Crystal	Space group	Functional	Remark	Compression modulus [GPa]
TiNbCAs	P-3m1	DFT-PBEsol	-	204
orthorhombic RhRu3Zr4	#38	PET-OMAD-S (machine-learned potential)	doubtful: the cell is unstable against strain in DFT	174
monoclinic Zr2Y4As5P	#8	MACE-MPA-0 (machine-learned potential)	-	91
La3Ag4Sn2Ge2	C2/m	DFT-PBEsol	doubtful: it relaxed to a cell whose proportions differ from the given one's by over 8%	85
monoclinic Ga4Ag2Sc3	#12	SevenNet-l3i5 (machine-learned potential)	-	80
orthorhombic Ti2HfSe	#63	DFT-PBEsol	-	142
cubic Zn2Ni6C	#225	PET-OMat-S (machine-learned potential)	-	179
tetragonal ZnPd7Sb2As2	#139	DFT-PBEsol	-	121